Calculations on hole-type charge carriers in orthorhombic magnesium tellurite in No. 62 with HSE06 + spin-orbit coupling yield a thermoelectric power at 300 K and a carrier density of 1e+18 cm⁻³ of 698 μV K⁻¹, a thermoelectric power at 300 K and a carrier density of 1e+19 cm⁻³ of 500 μV K⁻¹, a thermoelectric power at 300 K and a carrier density of 1e+20 cm⁻³ of 302 μV K⁻¹ and a thermoelectric power at 300 K and a carrier density of 1e+21 cm⁻³ of 112 μV K⁻¹.
With r2SCAN + spin-orbit coupling, we obtain for electrons in Mg4GeSi in P4/mmm (remark: The undoped crystal's own electrons and holes change the coefficient by 10 μV/K or more up to 10¹⁹ per cm³ at 600 K and up to 10¹⁹ at 900 K, and the second set's often at heavier doping and lower temperature too. Those values hang on the gap, and on giving electrons and holes the same relaxation time. r2SCAN usually makes a gap too narrow. HSE06 gives these bands a gap of 0.39 eV) a thermoelectric power at 900 K and a carrier density of 1e+18 cm⁻³ of -10 μV K⁻¹, a thermoelectric power at 900 K and a carrier density of 1e+19 cm⁻³ of -120 μV K⁻¹ and a thermoelectric power at 900 K and a carrier density of 1e+20 cm⁻³ of -193 μV K⁻¹.
Calculations on monoclinic niobium oxide dibromide in No. 5 with r2SCAN+rVV10 yield a constant-volume specific heat capacity at 298 K of 0.331 J/g·K.
With r2SCAN+rVV10, we obtain for Ag2ZnSiTe4 in I-42m (at 300 K) a cubic anharmonic force as a percentage of the harmonic force at classical thermal displacements of 22, a Γ_4ph as a percentage of Γ_total for heat-carrying phonons of 23 and a 100 × κC/(κP + κC) of 9.
Calculations on monoclinic Cu2CdGeTe3S in No. 8 with HSE06 + spin-orbit coupling yield an intrinsic electrical conductivity in the most conductive direction divided by the relaxation time at 600 K of 0.0060 ×10¹⁸ per Ω m s, an intrinsic electrical conductivity in the most conductive direction divided by the relaxation time at 900 K of 0.098 ×10¹⁸ per Ω m s, a σ2/τ (undoped, 600 K) of 0.0040 ×10¹⁸ per Ω m s, a σ2/τ (undoped, 900 K) of 0.070 ×10¹⁸ per Ω m s, a σ/τ (no doping, third principal direction, T = 600 K) of 0.0035 ×10¹⁸ per Ω m s and a σ/τ (no doping, third principal direction, T = 900 K) of 0.062 ×10¹⁸ per Ω m s.
Calculations on monoclinic calcium tin vanadium oxide CaSnV2O8 in No. 12 with DFT (r2SCAN) yield an average on-site IFC (Ca) of 106 N/m, an average on-site IFC (Sn) of 406 N/m, an average on-site IFC (V) of 810 N/m and an average on-site IFC (O) of 256 N/m.
With r2SCAN + spin-orbit coupling, we obtain for electrons in Ti2FePtSb2 in I-42d (remark: The undoped crystal's own electrons and holes change the coefficient by 10 μV/K or more up to 10¹⁹ per cm³ at 900 K, and the second set's often at heavier doping and lower temperature too. Those values hang on the gap, and on giving electrons and holes the same relaxation time. HSE06 gives these bands a gap of 1.55 eV) a thermoelectric power at 600 K and a carrier density of 1e+18 cm⁻³ of -682 μV K⁻¹, a thermoelectric power at 600 K and a carrier density of 1e+19 cm⁻³ of -484 μV K⁻¹, a thermoelectric power at 600 K and a carrier density of 1e+20 cm⁻³ of -292 μV K⁻¹ and a thermoelectric power at 600 K and a carrier density of 1e+21 cm⁻³ of -142 μV K⁻¹.
Calculations on monoclinic lead selenide PbSe3 in No. 11 with r2SCAN + spin-orbit coupling (remark: The undoped crystal's own electrons and holes change the coefficient by 10 μV/K or more up to 10¹⁸ per cm³ at 300 K, up to 10¹⁹ at 600 K and up to 10²⁰ at 900 K, and the second set's often at heavier doping and lower temperature too. Those values hang on the gap, and on giving electrons and holes the same relaxation time. r2SCAN usually makes a gap too narrow. HSE06 gives these bands a gap of 0.39 eV) yield an intrinsic thermopower at 300 K with a scattering rate proportional to the density of states of -255 μV K⁻¹, an intrinsic thermopower at 600 K with a scattering rate proportional to the density of states of -117 μV K⁻¹ and an intrinsic thermopower at 900 K with a scattering rate proportional to the density of states of -43 μV K⁻¹.
With r2SCAN+U and HSE06, we obtain for triclinic SrNi2(PO4)2 in No. 2 a highest infrared-active longitudinal optical mode frequency of 1169 cm^-1.
Calculations on Li2CeP2 in P-3m1 (at 600 K) with DFT (r2SCAN) yield a κL along a of 5.0 W/m·K, a lattice thermal conductivity along [010] of 5.0 W/m·K and a κL along c of 3.1 W/m·K.
With DFT (r2SCAN), we obtain for monoclinic gold indium gallium oxide Au2InGaO6 in No. 15 a vibrational Helmholtz free energy at 50 K of 65 meV per atom, a vibrational Helmholtz free energy at 100 K of 62 meV per atom, a vibrational Helmholtz free energy at 200 K of 52 meV per atom, a vibrational Helmholtz free energy at 298 K of 33 meV per atom, a vibrational Helmholtz free energy at 600 K of -60 meV per atom and a vibrational Helmholtz free energy at 1000 K of -239 meV per atom.
With r2SCAN + spin-orbit coupling, we obtain for hole-type charge carriers in tetragonal Cu2InBSe4 in No. 82 (remark: The undoped crystal's own electrons and holes change the coefficient by 10 μV/K or more up to 10¹⁸ per cm³ at 900 K, and the second set's often at heavier doping and lower temperature too. Those values hang on the gap, and on giving electrons and holes the same relaxation time. r2SCAN usually makes a gap too narrow. HSE06 gives these bands a gap of 1.63 eV) a maximum PF/τ at 300 K of 23 ×10¹⁰ W/(m K² s), a maximum PF/τ at 600 K of 52 ×10¹⁰ W/(m K² s) and a maximum PF/τ at 900 K of 65 ×10¹⁰ W/(m K² s).